Simulation summary

Sc$_{4}$Pd$_{2}$In$_{5}$ (Pbam); r²SCAN; G-modulus 33 GPa; Young's modulus 86 GPa
RuP (P2$_{1}$/c); r²SCAN; G-modulus 88 GPa; Young's modulus 231 GPa
K2PbO3 (P63/mcm); r²SCAN; G-modulus 34 GPa; Young's modulus 87 GPa
ordered Hg$_{0.8}$Zn$_{0.2}$Se (R3m); r2SCAN+rVV10; G-modulus 14 GPa; Young's modulus 39 GPa
WRh$_{5}$ (Cmmm); r²SCAN; G-modulus 160 GPa; Young's modulus 406 GPa
Mo$_{3}$Mn$_{3}$B$_{8}$ (Pmm2); r²SCAN; G-modulus 197 GPa; Young's modulus 475 GPa
Ba4Ga4SnSe12 (P-421c); r2SCAN+rVV10; G-modulus 17 GPa; Young's modulus 45 GPa
NbRu (P4/mmm); r²SCAN; G-modulus 59 GPa; Young's modulus 164 GPa
Bi$_{2}$SnTe$_{4}$ (R$\bar{3}$m); r2SCAN+rVV10; G-modulus 21 GPa; Young's modulus 51 GPa
AgTa$_{2}$Te$_{4}$ (Pm); r²SCAN; G-modulus 25 GPa; Young's modulus 65 GPa
mullite-type Al$_{5}$O$_{6}$(BO$_{3}$); r²SCAN; G-modulus 84 GPa; Young's modulus 218 GPa [lab value: shear modulus 85 GPa (ceramic, 99% dense), Young's modulus 214 GPa (ceramic, 99% dense)]
ordered Zr$_{0.75}$Ti$_{0.25}$N (R$\bar{3}$m); r²SCAN; G-modulus 164 GPa; Young's modulus 408 GPa
Zr$_{3}$SnO$_{8}$ (P$\bar{4}$3m); r2SCAN+rVV10; G-modulus 48 GPa; Young's modulus 136 GPa
PaPb$_{3}$ (Pm$\bar{3}$m); GGA-PBEsol; G-modulus 29 GPa; Young's modulus 77 GPa
Fe$_{8}$Co$_{3}$ (C2/m); r²SCAN; G-modulus 106 GPa; Young's modulus 269 GPa
K$_{2}$Nb$_{5}$O$_{9}$ (P4/mmm); r²SCAN; G-modulus 109 GPa; Young's modulus 277 GPa
RbLiBeTe$_{2}$ (I$\bar{4}$m2); r2SCAN+rVV10; G-modulus 17 GPa; Young's modulus 43 GPa
CdSbO3 (R3); r²SCAN; G-modulus 17 GPa; Young's modulus 48 GPa
V4C3H (R-3m); r²SCAN; G-modulus 181 GPa; Young's modulus 445 GPa
YAlSe$_{3}$ (P2$_{1}$/c); r²SCAN; G-modulus 20 GPa; Young's modulus 52 GPa
TaRh2 (Pnma); r²SCAN; G-modulus 68 GPa; Young's modulus 188 GPa
Sr$_{2}$GdCu$_{3}$O$_{7}$ (Pmmm); r2SCAN+U; G-modulus 57 GPa; Young's modulus 150 GPa
Ruddlesden-Popper K$_{3}$Mn$_{2}$F$_{7}$; r2SCAN+U; G-modulus 25 GPa; Young's modulus 65 GPa
cubic K2TeCl6 (Fm-3m); r2SCAN+rVV10; G-modulus 9 GPa; Young's modulus 24 GPa